a-InGaZnO₄ cooled at a rate of 3 × 10¹² K/s, metal with the most spin at interstitial H (charge 0; with a neutral H atom or a hole on O) | HSE06 on r2SCAN geometries (remark: a learned potential made the glass; the isotropic part lacks core polarization; such forms are almost never the stable ones; some sites ionize in HSE06) | isotropic ⁶⁷Zn hyperfine coupling (mean over 12 sites where that is Zn): -46.0 MHz | isotropic ⁶⁷Zn hyperfine coupling (lowest of 12 sites where that is Zn): -73.0 MHz | isotropic ⁶⁷Zn hyperfine coupling (highest of 12 sites where that is Zn): -9.0 MHz | scatter (1σ) of the isotropic ⁶⁷Zn hyperfine coupling (over 12 sites where that is Zn): 18 MHz